First-principles data

Crystal & Symmetry & Method & Remark & Result \\
\hline
UCo2 & Fd-3m & optB86b-vdW & doubtful: the average over energy may be far from the value at the Fermi level itself, and can even change the other way & density of states N(E) averaged over approximately E$_{F}$ ± 0.2 eV 1.491 states/eV per atom \\
CdPbSe$_{2}$ & P4/mmm, no. 123 & HSE06 & - & density of states N(E) averaged over approximately E$_{F}$ ± 0.2 eV 0.290 states/eV per atom \\
SrTlO3 & Pm-3m & r2SCAN & - & density of states N(E) averaged over approximately E$_{F}$ ± 0.2 eV 0.209 states/eV per atom; shear modulus (VRH average) 51.45 GPa; VRH-averaged elastic modulus E 134.7 GPa; C11 221.8 GPa; C12 65.24 GPa; C44 38.59 GPa \\
FeGa$_{5}$Os$_{4}$ & P4/mmm, no. 123 & r2SCAN & - & density of states N(E) averaged over approximately E$_{F}$ ± 0.2 eV 0.674 states/eV per atom; spin polarization ratio near the Fermi energy -18.12 %; largest on-site spin moment 2.167 μ_B \\